Simulation summary

Formula & Space group & Theory & Remark & Result \\
\hline
LiTaO3 (lithium tantalate) & #62 & DFT-r2SCAN & has imaginary modes & most negative phonon frequency -92 cm-1; upper limit of the phonon spectrum 898 cm-1; maximum ω_LO(Γ) 898 cm-1 \\
Ba3CuNb2O9 (barium copper niobate) & #12 & DFT-r2SCAN & has imaginary modes & most negative phonon frequency -40 cm-1; upper limit of the phonon spectrum 797 cm-1; maximum ω_LO(Γ) 789 cm-1 \\
Fe3Pt2 & #123 & DFT-r2SCAN & has imaginary modes & most negative phonon frequency -64 cm-1; upper limit of the phonon spectrum 314 cm-1 \\
Bi2Fe2O7 & Fd-3m & r2SCAN+U & has imaginary modes & most negative phonon frequency -77 cm-1 \\
Ag7SiF12 & #148 & DFT-r2SCAN & has imaginary modes & most negative phonon frequency -43 cm-1 \\
Ag2BiScS4 & #10 & DFT-r2SCAN & has imaginary modes & most negative phonon frequency -15 cm-1; upper limit of the phonon spectrum 303 cm-1; maximum ω_LO(Γ) 296 cm-1 \\
SbP2O6F & #15 & r2SCAN+rVV10 & has imaginary modes & most negative phonon frequency -190 cm-1; upper limit of the phonon spectrum 1343 cm-1; maximum ω_LO(Γ) 1340 cm-1 \\
Ni2In-type calcium hydride & #194 & DFT-r2SCAN & has imaginary modes & most negative phonon frequency -534 cm-1; upper limit of the phonon spectrum 1282 cm-1; maximum ω_LO(Γ) 1282 cm-1 \\
BiAlSe3 & #40 & r2SCAN+rVV10 & has imaginary modes & most negative phonon frequency -11 cm-1; upper limit of the phonon spectrum 426 cm-1; maximum ω_LO(Γ) 426 cm-1 \\
Sr5Nb5O17 & #58 & DFT-r2SCAN & has imaginary modes & most negative phonon frequency -40 cm-1 \\
pyrochroite manganese hydroxide & - & r2SCAN+U+rVV10 & has imaginary modes & most negative phonon frequency -62 cm-1; upper limit of the phonon spectrum 3784 cm-1 \\
Ba2LaSbO6 & #201 & DFT-r2SCAN & has imaginary modes & most negative phonon frequency -71 cm-1; upper limit of the phonon spectrum 735 cm-1 \\
barite-type europium(II) sulfate & - & DFT-r2SCAN & has imaginary modes & most negative phonon frequency -18 cm-1; upper limit of the phonon spectrum 1251 cm-1; maximum ω_LO(Γ) 1251 cm-1 \\
YAg2CuF8 & #2 & DFT-r2SCAN & has imaginary modes & most negative phonon frequency -49 cm-1 \\
Ba2CrF6 & #64 & r2SCAN+U & has imaginary modes & most negative phonon frequency -47 cm-1; upper limit of the phonon spectrum 560 cm-1; maximum ω_LO(Γ) 559 cm-1 \\
C14 Laves phase ErTc2 & - & DFT-r2SCAN & has imaginary modes & most negative phonon frequency -61 cm-1; upper limit of the phonon spectrum 265 cm-1 \\
Ag3CrF8 & #21 & r2SCAN+U & has imaginary modes & most negative phonon frequency -19 cm-1 \\
LiTlThSe3 & #63 & r2SCAN+rVV10 & has imaginary modes & most negative phonon frequency -11 cm-1; upper limit of the phonon spectrum 420 cm-1; maximum ω_LO(Γ) 420 cm-1 \\
Mn(CO3)(SO4) & #11 & r2SCAN+U+rVV10 & has imaginary modes & most negative phonon frequency -83 cm-1; upper limit of the phonon spectrum 1782 cm-1; maximum ω_LO(Γ) 1770 cm-1 \\
Sr2ZrIrO6 & #87 & DFT-r2SCAN & has imaginary modes & most negative phonon frequency -35 cm-1 \\
Ba2InNbO6 & P4/mmm & DFT-r2SCAN & has imaginary modes & most negative phonon frequency -233 cm-1; upper limit of the phonon spectrum 792 cm-1; maximum ω_LO(Γ) 751 cm-1 \\
W2MoTe2Se4 & #156 & r2SCAN+rVV10 & has imaginary modes & most negative phonon frequency -9 cm-1; upper limit of the phonon spectrum 348 cm-1; maximum ω_LO(Γ) 348 cm-1 \\
Bi2InO4F & #12 & DFT-r2SCAN & has imaginary modes & most negative phonon frequency -15 cm-1; upper limit of the phonon spectrum 542 cm-1; maximum ω_LO(Γ) 542 cm-1 \\
AgIn(BF4)2 & #147 & DFT-r2SCAN & has imaginary modes & most negative phonon frequency -25 cm-1; upper limit of the phonon spectrum 1124 cm-1; maximum ω_LO(Γ) 1123 cm-1 \\
NdCuW2O8 & #2 & DFT-r2SCAN & has imaginary modes & most negative phonon frequency -53 cm-1; upper limit of the phonon spectrum 923 cm-1; maximum ω_LO(Γ) 921 cm-1 \\
SrCa2CrF8 & #47 & r2SCAN+U & has imaginary modes & most negative phonon frequency -217 cm-1; upper limit of the phonon spectrum 483 cm-1; maximum ω_LO(Γ) 483 cm-1 \\
Sr4In2N & I41/amd & DFT-r2SCAN & has imaginary modes & most negative phonon frequency -13 cm-1; upper limit of the phonon spectrum 364 cm-1 \\
BiAuS2 & R-3m & r2SCAN+rVV10 & has imaginary modes & most negative phonon frequency -11 cm-1; upper limit of the phonon spectrum 398 cm-1 \\
α-lithium nitride & - & DFT-r2SCAN & has imaginary modes & most negative phonon frequency -31 cm-1; upper limit of the phonon spectrum 745 cm-1; maximum ω_LO(Γ) 745 cm-1 \\
AgNiCo3O8 & #12 & r2SCAN+U & has imaginary modes & most negative phonon frequency -110 cm-1 \\
SrCaZrTiO6 & #216 & DFT-r2SCAN & has imaginary modes & most negative phonon frequency -194 cm-1; upper limit of the phonon spectrum 875 cm-1 \\
TlCdZrF7 & #63 & DFT-r2SCAN & has imaginary modes & most negative phonon frequency -44 cm-1; upper limit of the phonon spectrum 593 cm-1; maximum ω_LO(Γ) 592 cm-1 \\